Calculated properties

In substituting for Si near the a-SiO<sub>2</sub>/a-InGaZnO<sub>4</sub> interface, 0.9 Å into the amorphous SiO2 from interface 2, at a site bonded to 4 O by TASK (remark: one site in one model; shallow levels aren't counted; includes a wider rearrangement of the stack) -> stable charge across the gap of amorphous InGaZnO4 -1 e
C replacing O, plus added H, near the interface of an amorphous Al<sub>2</sub>O<sub>3</sub> layer on amorphous InGaZnO<sub>4</sub>, 2.8 Å into the amorphous InGaZnO4 from interface 1 by r²SCAN (remark: one site in one model; shallow levels aren't counted; the passivant doesn't stay bonded at the defect; includes a wider rearrangement of the stack; its depth differs with its charge) -> stable charge across the gap of amorphous InGaZnO4 7 e